Within DFT (PBEsol), MgIn2GeN4 (I-42m) is found to have a C13 of 122.5 GPa, a C33 of 175.7 GPa, a C44 of 100.4 GPa, a polycrystalline Poisson's ratio ν (Hill average) of 0.302, a longitudinal wave speed c_L in a polycrystal of 6.273 km s⁻¹ and a transverse sound velocity v_t of the polycrystalline aggregate of 3.338 km s⁻¹.

Within DFT-LDA, Cs2K2Mg4SbP3 (I4mm) is found to have a C13 of 16.98 GPa, a C33 of 32.74 GPa, a C44 of 8.76 GPa, a polycrystalline Poisson's ratio ν (Hill average) of 0.261, a longitudinal wave speed c_L in a polycrystal of 3.784 km s⁻¹ and a transverse sound velocity v_t of the polycrystalline aggregate of 2.151 km s⁻¹.

ZnSnS3 (R-3) was studied in DFT (PBEsol), where its C13 equals 12.20 GPa, its C33 equals 22.39 GPa, its C44 equals 4.89 GPa and its polycrystalline Poisson's ratio ν (Hill average) equals 0.294.

Ga4BP5 (I-4m2) was studied in DFT (PBEsol), where its C13 equals 66.17 GPa, its C33 equals 164.9 GPa, its C44 equals 74.13 GPa, its polycrystalline Poisson's ratio ν (Hill average) equals 0.240, its calculated Vickers hardness (empirical relation) equals 9.141 GPa and its longitudinal wave speed c_L in a polycrystal equals 6.603 km s⁻¹.

ZnGeN2 (R-3m) was studied in DFT (PBEsol), where its C13 equals 93.89 GPa, its C33 equals 422.2 GPa, its C44 equals 55.48 GPa, its polycrystalline Poisson's ratio ν (Hill average) equals 0.295, its longitudinal wave speed c_L in a polycrystal equals 6.952 km s⁻¹ and its transverse sound velocity v_t of the polycrystalline aggregate equals 3.748 km s⁻¹.

Ag3TaSSe3 (R3m) was studied in DFT (PBEsol), where its C13 equals 21.28 GPa, its C33 equals 40.66 GPa, its C44 equals 17.68 GPa, its polycrystalline Poisson's ratio ν (Hill average) equals 0.295, its longitudinal wave speed c_L in a polycrystal equals 2.740 km s⁻¹ and its transverse sound velocity v_t of the polycrystalline aggregate equals 1.477 km s⁻¹.

Al3AsSb2 (P3m1) was studied in DFT-LDA, where its C13 equals 33.57 GPa, its C33 equals 120.1 GPa, its C44 equals 28.98 GPa, its polycrystalline Poisson's ratio ν (Hill average) equals 0.273, its calculated Vickers hardness (empirical relation) equals 4.961 GPa and its longitudinal wave speed c_L in a polycrystal equals 5.004 km s⁻¹.

Within r2SCAN meta-GGA, CsBe4As3 (P4/mmm) is found to have a C13 of 22.34 GPa, a C33 of 79.43 GPa, a C44 of 33.06 GPa, a polycrystalline Poisson's ratio ν (Hill average) of 0.200, a longitudinal wave speed c_L in a polycrystal of 4.792 km s⁻¹ and a transverse sound velocity v_t of the polycrystalline aggregate of 2.933 km s⁻¹.